r2SCAN gives Hf migration by the vacancy mechanism in NiAl (Pm-3m) (on Al's site, paired with a vacancy of Al) (remark: this method missed its lab check; an upper bound) an activation energy of diffusion at a fixed vacancy concentration of 1.79 eV.